crystal	space group	case	method	remark	result
Si(111), with one H on each top Si atom	-	etch step (*Si)SiI3 + HI(g) → *SiH + SiI4(g) (HI breaking the last Si-Si back bond; once the site has reacted with 2 HI), 1.15 nm² cell	HSE06-D3(BJ)//r²SCAN+rVV10	not checked against measurements; may include the relief of strain in an etched pit; other bonds change too	energy of reaction from infinitely separated reactants to surface-bound products prior to desorption -0.92 eV
amorphous GaZnO_x (Ga/Zn = 1/1)	-	O atom (bonded to 2 Ga and 1 Zn; 1.60 Å from the defect) at an O vacancy (charge 0; the missing O was bonded to 3 Ga; nearest metals Ga at 1.5 Å, Ga at 1.9 Å, Ga at 2.1 Å, Zn at 3.2 Å and Zn at 3.6 Å)	HSE06 on r²SCAN geometries	such values missed their lab check; a learned potential made the glass; includes a lasting rearrangement of the glass	¹⁷O QCC (C_Q) 5.72 MHz
Hf0.75Zr0.25O2 (polar orthorhombic Pca2₁) doped with Sr on 6.25% of the cation sublattice and charge-balanced by vacancies on 3.12% of O sites	-	σ = 0, Hf23Zr7Sr2O62 SQS (one configuration), homogeneous P reversal through P4_2/nmc	r²SCAN+rVV10	not checked against measurements; the tetragonal structure is distorted	ferroelectric switching barrier 69.0 meV per formula unit; energy of the polarization-reversed state with respect to the starting state, for a fixed dopant arrangement 68.2 meV per formula unit; spontaneous polarisation along c, taken as half the switched charge 41.8 μC/cm2
Al(CH3)2Cl adsorbed on (110)-oriented, Al/Co-terminated CoAl after predeposition of 14.3 Al atoms per nm²	-	0.91 nm² surface supercell	rev-vdW-DF2	this method missed its lab check on clean surfaces; it may split as it lands	adsorption energy E_ads (negative = bound) -1.64 eV
amorphous In-Ga-Zn oxide (In:Ga:Zn = 1:2:1)	-	Zn atom (bonded to 4 O; 3.82 Å from the defect) at an O vacancy holding one H (charge -1; as H on metal; the missing O was bonded to 2 In, 1 Ga and 1 Zn; nearest metals Zn at 1.9 Å, In at 2.3 Å, In at 2.3 Å, Ga at 2.5 Å and In at 3.4 Å)	DFT-r2SCAN	such values missed their lab check; a learned potential made the glass; it may ionize in a larger cell; metals trap two of the electrons, and in HSE06 such forms are almost never as stable as charge +1	QCC C_Q for Zn-67 16.2 MHz; asymmetry parameter of the nuclear quadrupole interaction 0.67
beta-Ga2O3	-	fluorine-vacancy pair (F_O–V_Ga), CN(Ga site) = 4 O at 1.84 Å on average, CN(O site) = 3 Ga at 1.91 Å on average, total moment 1 μ_B in the -1 charge state and 0 μ_B in the -2 charge state, using the metastable structure of the -1 charge state	DFT-r2SCAN	this method missed its lab check	ε(-/2-) − Ev 0.78 eV; Ec − ε(-/2-) 2.24 eV
α-quartz O2Si	P3_221, trigonal	zirconium-zirconium pair (Zr_Si–Zr_Si), N↑ − N↓ equivalent to 0 μB at q = 0 and 1 μB at q = -1, higher-lying local minimum at q = 0	DD-r²SCAN + one-dimensional multiphonon theory with HSE06 coupling	the same atoms are lower as another defect; the pair isn't bound at some charges; the carrier changes its orbital on the way; from an extrapolated curve; near or past the s-wave limit, so it only shows fast capture; such values missed their lab check badly, and real capture can be far faster	electron capture cross section by direct multiphonon emission at 300 K for the defect in charge state 0 1.3e-13 cm²
protonolysis reaction W(CH3O)F5(g) + CH3OH(g) → W(CH3O)2F4(g) + HF(g)	-	-	CCSD(T)//ωB97X-D3(BJ)	the same calculation in ωB97M-V missed its lab check on activation energies; its basis overbinds saddles with such heavy atoms, so the barrier is probably too low	activation enthalpy ΔH‡ at 298 K for the singlet pathway from isolated reactants 44.2 kJ/mol